Q: What does PBEsol + transition-state theory with r2SCAN vibrations give for TaAl3 (I4/mmm) (stoichiometric composition, Strukturbericht D0_22) (remark: the same calculation in r2SCAN missed its lab check on diffusion in compounds; a lower path may exist)?
A: The activation energy for net-transport (non-tracer) diffusion of Ta along the c axis at 300 °C is 4.39 eV, the log₁₀(Dc / cm² s⁻¹) for net Ta transport at 100 °C (non-tracer) is -59.2, the log₁₀(Dc / cm² s⁻¹) for net Ta transport at 300 °C (non-tracer) is -38.5 and the log₁₀(Dc / cm² s⁻¹) for net Ta transport at 400 °C (non-tracer) is -32.8.

Q: What does RPBE + transition-state theory with r2SCAN vibrations give for TaSi2 (P6222) (0.2 at.% excess Si) (remark: the same calculation in r2SCAN missed its lab check on diffusion in compounds; a lower path may exist)?
A: The Ea(Ta, ⊥ c, 300 °C) for net transport, non-tracer is 4.89 eV, the log10 D of Ta (D in cm²/s, net transport, not tracer) at 100 °C, perpendicular to the c axis is -67.2, the log10 D of Ta (D in cm²/s, net transport, not tracer) at 300 °C, perpendicular to the c axis is -44.6 and the log10 D of Ta (D in cm²/s, net transport, not tracer) at 400 °C, perpendicular to the c axis is -38.2.